Calculated properties

r²SCAN+rVV10 predicts that Pd_Mo in free-standing monolayer 2H-MoSe2 has a ground-state charge for electron chemical potential at midgap of 0.00 e.